First-principles data

Calculations on GaSc6Te5 (C2/m) with r²SCAN+rVV10 yield a n(Te 5s) per atom summed over filled states of 1.7, an occupied Te 5s band centre relative to E_F of -12.66 eV, a n(Te 5p) per atom summed over filled states of 4.7 and an occupied Te 5p band centre relative to E_F of -4.30 eV.
With r2SCAN, we obtain for PdRhZnZr (F-43m) a real part of the dielectric function at 633 nm of 2.1 and an imaginary part of the dielectric constant at a wavelength of 633 nm of 10.
Calculations on AgInY (P-6m2) with r2SCAN yield a reflectance at a wavelength of 450 nm of 37 %, a reflectance at a wavelength of 550 nm of 50 %, a reflectance at a wavelength of 633 nm of 55 % and a reflectance at a wavelength of 650 nm of 55 %.
With r2SCAN, we obtain for alpha-P4Ru a stiffness matrix element C11 of 264 GPa, a stiffness matrix element C12 of 94.0 GPa, a stiffness matrix element C13 of 102 GPa, a stiffness matrix element C22 of 272 GPa, a stiffness matrix element C23 of 98.4 GPa and a stiffness matrix element C33 of 295 GPa.